When the (0001) alpha-cobalt metal surface (P63/mmc, hexagonal) is calculated with DFT (r2SCAN), the surface energy is 2.18 J/m2. Experimentally, Co (β (HCP), P63/mmc) has a mean surface energy of 2.1 J/m².

When strontium zinc oxysulfide (P63mc, hexagonal) is calculated with DFT (r2SCAN), the lattice thermal conductivity along a at 300 K by the Boltzmann equation in r2SCAN is 6.15 W/(m K), the lattice thermal conductivity along b at 300 K by the Boltzmann equation in r2SCAN is 6.15 W/(m K), the lattice thermal conductivity along c at 300 K by the Boltzmann equation in r2SCAN is 5.15 W/(m K), the free path beyond which half of the heat is carried at 300 K by the Boltzmann equation in r2SCAN is 29.9 nm, the mean lattice thermal conductivity with one isotope of each element at 300 K by the Boltzmann equation in r2SCAN is 5.92 W/(m K) and the share of the heat-carrying phonons' scattering that is by four-phonon collisions at 300 K by the Boltzmann equation in r2SCAN is 10.1 %.

When CuZn2GaS4 (I-42m) is calculated with DFT (r2SCAN), the electronic permittivity by r2SCAN is 6.29.

When Sb4Te3 (R-3m) is calculated with rev-vdW-DF2, the volume is 32.3 Å³/atom.

We ran DFT (r2SCAN) on strontium metagermanate (P-1, triclinic) and found that its density is 4.56 g/cm³, its energy above competing phases is -33 meV/atom and its cohesive energy is 5.32 eV/atom. Measurements on SrGeO3 (triclinic, P-1) find a density of 4.47 g/cm³ (direct density measurement).

When PrCr2Si2C (P4/mmm, tetragonal) is calculated with r2SCAN, from the optical spectrum, the plasma energy of the free electrons is 2.33 eV.

When Cd3PI3 (Pm) is calculated with r2SCANh, the formation energy is -0.58 eV/atom.

We ran DFT (r2SCAN) on the (10-10) face of transjordanite (dinickel phosphide) (spin-restricted) and found that its surface energy is 1.31 J/m2.

When Pr8Ru3Ir2 (C2/m, monoclinic) is calculated with DFT (r2SCAN) (remark: 4f moments left out), the magnetic moment is 0.00 μB/atom.

When Cs2ZrCl4F2 (C2/m, monoclinic) is calculated with the Bethe-Salpeter equation for an X-ray absorption spectrum (on r2SCAN's bands), the cross-section at the first peak of the Cl K edge by the Bethe-Salpeter equation is 0.08 Mb.

We ran DFT (r2SCAN) on CsCl-type MgRh (Pm-3m, cubic) and found that its shear modulus is 66 GPa and its Young's modulus is 170 GPa.

When Y3As2Te (Immm) (spin-orbit: if heavy) is calculated with the bands' velocities (r2SCAN, with PBEsol's spin-orbit correction), the plasma energy in r2SCAN, with any correction for spin-orbit coupling is 4.02 eV.

We ran DFT-PBEsol on the (40-3) surface of Sc4Zn (C2/m) and found that its surface energy is 1.32 J/m2.

When lithium orthotellurate (R-3, rhombohedral) is calculated with hybrid DFT (HSE06), the calculated least direct gap is 5.24 eV and the calculated band gap with spin-orbit coupling is 5.05 eV.

We ran DFT (r2SCAN) on Mg2Cd2TeSe3 (P-4m2, tetragonal) and found that its electronic permittivity by r2SCAN is 5.52.

We ran DFT (r2SCAN) on the (21-30) BaRh6B4 surface (P6/mmm, hexagonal) and found that its surface energy is 1.54 J/m2.